Simulation summary

[transition-state theory on ωB97M-V//r2SCAN+rVV10] F-terminated amorphous HfO2 (6.7 F nm⁻²), reaction F* + HfCp(NMe2)3 → NMe2* + Hf(C5H5)F(NMe2)2 (HfCp(NMe2)3 = (cyclopentadienyl)tris(dimethylamido)hafnium), supercell area 1.19 nm², p_gas = 10 Pa (remark: r2SCAN+rVV10 missed its lab check on sticking probabilities; one patch of a glass that a learned potential made; the saddle may be that of another motion; the slab has a lower form): Arrhenius activation energy of the reaction from the adsorbed state at 250 °C = 1.15 eV, lg(k/s⁻¹) for the reaction starting from the adsorbed state, 250 °C = 4.0, log10 of the rate constant of the reverse reaction in s⁻¹ at 250 °C = 7.6, log10 of the reactive uptake coefficient at 250 °C = 0.0